Simulation summary

Formula, Symmetry, Functional, Result
RbSr4(BO3)3, Ama2, r²SCAN, mean vibrational wavenumber of the Rb sublattice 96 cm^-1; mean vibrational wavenumber of the Sr sublattice 147 cm^-1; mean vibrational wavenumber of the B sublattice 887 cm^-1; mean vibrational wavenumber of the O sublattice 447 cm^-1
delafossite LaCuO2, R-3m, r²SCAN, mean vibrational wavenumber of the La sublattice 129 cm^-1; mean vibrational wavenumber of the Cu sublattice 163 cm^-1; mean vibrational wavenumber of the O sublattice 391 cm^-1